First-principles data

formula  space group  case  functional  ionization energy [eV]
rhombohedral VY₃O₆(112̄0)  R3̄  O termination above 2 Y, from the bulk band edges  r²SCAN+U  4.25